Computed values

We ran r2SCAN meta-GGA on FeTi2Ga2 (P4/mbm) (-1.5% biaxial strain in the (001) plane) (remark: doubtful) and found that its strain energy per atom is 4.520 meV/atom and its half-trace of the in-plane stress tensor (compression negative) is -3.041 GPa.

When Mn4Co5 (I4/mmm) is calculated with DFT (PBEsol), the D(E) averaged from about 0.2 eV below to about 0.2 eV above E_F is 1.380 states/eV per atom, the spin polarization around the Fermi energy is 19.88 % and the largest local magnetic moment (spin contribution) is 2.297 Bohr magnetons.

When NbRuFeIn (F-43m) is calculated with MACE-MPA-0 (machine-learned potential), the V/N is 15.6 A^3/atom.

We ran DFT (PBEsol) on cubic MgZr3N4 (#221) and found that its lowest q = 0 optical phonon frequency ν_opt (minus sign if imaginary) is 189.3 cm-1.